When the H2O/2OH defect from one additional water molecule in reduced-density a-InGaZnO<sub>4</sub> (5.24 g/cm³) (at a site beside a void where it rests at charge 0 as two hydroxyls, with O bonded to Zn at 2.04 Å, In at 2.15 Å, In at 2.61 Å, and O bonded to Zn at 1.90 Å, Zn at 2.00 Å) is calculated with HISS (remark: a learned potential made the glass; not checked against measurements, and a related check on crystals missed; one site in one model), the energy as two hydroxyls less that as the whole molecule is -0.62 eV.
When the recoil ejection of Cl from the surface of Si(100)-(2×1), with one H on each dimer atom, then modified (H replaced by Cl: 0.8 per nm²) (kick along the outward normal to the Cl atom, which has 1 Cl-Si bond to the surface and is outermost, 1.18 nm² cell at 0 K) is calculated with HSE06 on r2SCAN geometries (remark: the same calculation in r2SCAN missed its lab check on differences between elements' cohesive energies), the frozen-atom removal energy (to take neutral Cl far away with every atom frozen) is 4.16 eV.